Simulation summary

a-InGaO (In:Ga = 2:1), O atom (of a hydroxyl; neighbours Ga at 1.93 Å (which has 5 O), In at 2.21 Å (6 O), Ga at 2.34 Å (5 O); H at 0.983 Å; 0.98 Å from the defect) at interstitial H (charge +1; as a hydroxyl; nearest metals Ga at 2.4 Å, In at 2.6 Å, Ga at 2.8 Å, Ga at 2.9 Å and In at 3.0 Å) / r2SCAN (remark: not checked against measurements; a learned potential made the glass; without the cell's charged background, about 0.2 eV higher per unit of positive charge; with the core hole its sign may differ) / initial-state O 1s binding energy relative to the average for oxygen in the defect-free film: 0.69 eV / ΔEB(O 1s, initial state) with respect to the same site in the defect-free cell: 1.03 eV